## Ru(CH₃C(O)CHC(CH₂)O) moiety bound to the (10-15) face of elemental ruthenium
r2SCAN+rVV10//rev-vdW-DF2 results
remark: the same calculation in rev-vdW-DF2 missed its lab check
E_form using solid Ru and CH₄, H₂O and H₂ gases as references: 3.71 eV